Simulation summary

When a Ga atom (bonded to 4 O; 3.21 Å from the defect) at interstitial H (charge +1; as a hydroxyl; nearest metals In at 2.5 Å, In at 2.6 Å, In at 2.7 Å, Zn at 2.9 Å and Ga at 3.2 Å) in amorphous InGaZnO4 of low density (4.75 g/cm³) is calculated with HSE06 on r2SCAN geometries (remark: such values missed their lab check; a learned potential made the glass), the quadrupole coupling C_Q of ⁷¹Ga is -12.9 MHz.